Q: What does HSE give for Ta-for-Hf substitution in a freestanding 1T-phase HfSe2 monolayer?
A: The highest stable charge is 1 e and the lowest stable charge is -1 e.

Q: What does r²SCAN give for Cd-doped GaAs (F-43m, 3.4×10²⁰ cm⁻³, 1.56% of Ga sites substituted) (periodic array of neutral dopants, at the undoped r2SCAN lattice, no spin-orbit coupling) (remark: not checked against measurements)?
A: The Fermi level below the valence band edge (undoped host with as many holes in rigid bands) is 0.143 eV and the density of states at the Fermi level (undoped host with as many holes in rigid bands) is 3.7e+21 per eV per cm³.

Q: What does LDA give for hexagonal wurtzite GaN having Zn on 18.8% of its cation sites and compensating vacancies on 6.25% of its N sites (stress-free, one quasi-random Ga39Zn9N45 cell, single domain) (remark: the same calculation in r2SCAN+rVV10 missed its lab check; the gap is narrow, which makes responses unsure)?
A: The piezoelectric constant d33 is 3.8 pm/V, the piezoelectric constant d31 is -2.0 pm/V, the piezoelectric constant d15 is -4.2 pm/V and the piezoelectric constant d33,f of a clamped film (along c) is 2.64 pm/V.

Task: estimate the DD-r2SCAN result for a vacancy of Si in α-quartz SiO2 in P3221 (net spin 0 μB at charge -2 and 1 μB at charge -3) (remark: a lower electronic state was found; an unsure charge correction; other motions may carry the capture; one vibration describes it poorly; such barriers missed their lab check, and real ones can be far lower).
Answer: Marcus capture barrier (hole capture at charge -3) 0.20 eV

Task: estimate the r²SCAN result for an O atom (bonded to 2 In, 1 Ga and 1 Zn; 2.69 Å from the defect) at an O vacancy (charge 0; the missing O was bonded to 2 In and 2 Zn; nearest metals In at 2.1 Å, In at 2.1 Å, Zn at 2.5 Å, Zn at 2.6 Å and Ga at 3.7 Å) in amorphous InGaZnO4 of low density (5.24 g/cm³) (remark: such values missed their lab check; a learned potential made the glass; includes a lasting rearrangement of the glass).
Answer: quadrupole coupling C_Q of ¹⁷O 3.00 MHz and field-gradient asymmetry η 0.56

Q: What does r2SCAN ΔSCF on r2SCAN+rVV10 geometries give for an N atom (bonded to 2 C, and to Hf of the surface) of intact adsorbed pyridine on amorphous HfO2 with 6.7 OH per nm² (coverage 0.84 per nm²) (remark: its lab check passed, but had no case like this; one small patch, and a learned potential made the glass)?
A: The core-level N 1s binding energy (from the vacuum level of the adsorbate-free surface, calibrated to one measured line) is 404.26 eV.

Task: estimate the r2SCAN+rVV10 result for a C atom (bonded to H, N and C) of intact adsorbed pyrrole on clean CoSi2(111) surface with Si–Co–Si trilayer termination (coverage 0.91 per nm²).
Answer: bond length C-H 1.08 Å, bond length C-N 1.33 Å, bond length C-C 1.40 Å and height above the adsorbate-free surface's top heavy atom 3.0 Å

Q: What does transition-state theory on optB88-vdW//r2SCAN+rVV10 (no better than guessing on published processes) give for the initial uptake of HfCl4 after the inhibitor pyridine (100 Pa; a layer with a one-molecule gap in each cell wherever it stays) on bare C54-TiSi2(001) versus amorphous SiO2 with 4.1 OH per nm² (precursor at 10 Pa) (remark: r2SCAN+rVV10 missed its lab check on sticking probabilities; first steps on ideal surfaces, not a film's selectivity; one patch of a glass that a learned potential made; the limits are for a further step that takes 1 s or no time; the slab has a lower form; this approach missed its lab check on selectivity; uptake on TiSi2(001) is rough)?
A: The lower limit of log10 of the uptake rate on TiSi2(001) over that on SiO2 (150 °C) is -13.5, the lower limit of log10 of the uptake rate on TiSi2(001) over that on SiO2 (250 °C) is -14.3, the lower limit of log10 of the uptake rate on TiSi2(001) over that on SiO2 (350 °C) is -14.8, the upper limit of log10 of the uptake rate on TiSi2(001) over that on SiO2 (150 °C) is -0.9, the upper limit of log10 of the uptake rate on TiSi2(001) over that on SiO2 (250 °C) is -1.6 and the upper limit of log10 of the uptake rate on TiSi2(001) over that on SiO2 (350 °C) is -2.0.

Task: estimate the GGA-PBEsol result for O_i migration in wurtzite AlN (path: the lowest for long-range travel, charge 0) (remark: not checked against measurements).
Answer: migration barrier 1.59 eV, migration volume (positive if pressure raises the barrier) 0.9 Å³, slope of the migration barrier with tensile biaxial strain in the (001) plane -122 meV/%, slope of the migration barrier with tensile strain under uniaxial stress along [100] (minimum over orientations) -63 meV/% and slope of the migration barrier with tensile strain under uniaxial stress along [100] (maximum over orientations) -2 meV/%

Task: estimate the PBE0-D3(BJ) result for gaseous SnCl3(NC4H8) (NC4H8: pyrrolidino).
Answer: dipole moment 3.35 D, HOMO energy -7.17 eV, calculated HOMO-LUMO gap 4.89 eV, zero-point energy 322.4 kJ/mol, standard entropy at 298 K 465 J/(mol K) and harmonic wavenumber of the strongest infrared band 2977 cm-1

Q: What does optB88-vdW//rev-vdW-DF2 give for the reaction AlH(CH3)2Br* + ScBr2* → Al(CH3)2Br* + ScHBr2* on Al/Sc-terminated Al3Sc(111) (remark: this method puts whole depositions too far uphill)?
A: The reaction energy (each species adsorbed separately) is -0.13 eV.

Task: estimate the PBEsol on rescaled r2SCAN geometries (VASP) result for In-site Sc at the (111) ISF in InAs in F-43m (charge 0, relative to its site in the bulk) (remark: not checked against measurements).
Answer: site energy (0.4 Å from the fault's middle towards the cation face, in hexagonal stacking) -0.078 eV and site energy (3.1 Å from the fault's middle towards the anion face, in hexagonal stacking) -0.057 eV

Q: What does PBEsol on HSE06 geometries give for an O–F defect pair (O_i–F_C) in 4H-SiC (4H polytype, charge 0, spin 1/2, on the quasi-cubic site of C, about Cs symmetry, nucleus: Si with 4 C at 1.87 to 1.90 Å, 3.06 Å from the atom with the most spin) (remark: probably depends on the cell's size; the isotropic part lacks core polarization)?
A: The isotropic ²⁹Si hyperfine coupling a is -24.1 MHz and the axial ²⁹Si hyperfine coupling b (A∥ = a + 2b) is -1.71 MHz.

Q: What does harmonic transition-state theory on r2SCAN+rVV10//rev-vdW-DF2 give for the elementary step O2* → 2O* on Ru(0001) in the presence of 1.9 acac* per nm² (1.59 nm² cell, acac: acetylacetonate) (remark: the same calculation in rev-vdW-DF2 missed its lab check on clean surfaces' barriers; no saddle, as the path falls straight to the products)?
A: The log10 of the backward rate constant in s⁻¹ (300 °C, per site at unit coverages) is -20.1.

Task: estimate the r2SCAN with half a core hole result for an O atom (neighbours Ga at 1.93 Å (which has 4 O), In at 2.08 Å (5 O), In at 2.22 Å (6 O), In at 2.32 Å (6 O); 2.05 Å from the defect) at an O vacancy (charge +2; the missing O was bonded to 4 In; nearest metals In at 2.1 Å, In at 2.2 Å, In at 2.5 Å, In at 2.7 Å and Ga at 3.7 Å) in amorphous In-Ga oxide (In:Ga = 1:1) (remark: such values missed their lab check; a learned potential made the glass).
Answer: shift of the onset of the O K-edge absorption (relative to the same atom without the defect) 0.08 eV and shift of the centroid of the O K-edge absorption (relative to the same atom without the defect) -0.22 eV

Q: What does B2GP-PLYP-D3(BJ)//ωB97X-D3(BJ) give for SiCl2⁺ formation from gas-phase SiCl2Br (e⁻ + SiCl2Br → SiCl2⁺ + Br + 2e⁻) (remark: not checked against measurements)?
A: The thermochemical threshold energy at 0 K is 11.67 eV.